| Formula | Symmetry | Case | Functional | Remark | Result | measured |
|---|---|---|---|---|---|---|
| WSi8 | I4/mmm | on the lattice of WAl8 | r²SCAN | - | computed E$_g$ 0.0 eV | - |
| tetragonal Ca1 La5 S8 | No. 82 | - | PET-OMat-S (machine-learned potential) | - | average volume per atom 24 A^3/atom | - |
| rhombohedral In1 N1 Ti2 | No. 160 | - | r²SCAN | - | average volume per atom 14 A^3/atom | - |
| tetragonal Al2 As1 P1 | No. 115 | - | DFT-LDA | - | computed smallest direct gap 1.356 eV | - |
| monoclinic C3 Lu1 N6 Sc1 | No. 8 | - | vdW-DF-cx | doubtful | orientationally averaged effective hole mass (harmonic average) 1.302 m_e | - |
| tetragonal Hf1 Pd1 Rh1 Zn1 | No. 119 | - | PET-OMat-S (machine-learned potential) | - | average volume per atom 16 A^3/atom | - |
| rhombohedral Co2 Cu3 | No. 166 | - | mBEEF | - | mean density of states in a window of roughly ±0.2 eV centred on E$_F$ 0.514 states/eV per atom; spin polarization near the Fermi level -45.45 %; largest on-site spin moment 1.824 Bohr magnetons | - |
| trigonal S2 Se2 Ti1 V1 | No. 164 | - | rVV10 | - | average volume per atom 20 A^3/atom | - |
| monoclinic Mg5 Y1 | No. 12 | - | r²SCAN | - | minimum pair distance r$_{min}$ around Mg sites 3.005 Å | - |
| wurtzite cadmium sulfide | - | +1% uniaxial deformation along [1$\bar{1}$00] | GGA-PBEsol | - | computed smallest direct gap 1.063 eV | unstrained CdS (hexagonal, P63mc): band gap = 2.42 eV |
| tetragonal Co2 Nb1 Si4 Ta1 | No. 115 | same cell size and shape as TaNbCo$_2$Al$_4$ | GGA-PBEsol | - | mean density of states in a window of roughly ±0.2 eV centred on E$_F$ 0.832 states/eV per atom | - |
| tetragonal Mn2 P2 Zr1 | No. 139 | - | SevenNet-l3i5 (machine-learned potential) | doubtful: it relaxed to a cell whose proportions differ from the given one's by over 8% | bulk modulus K 196 GPa | - |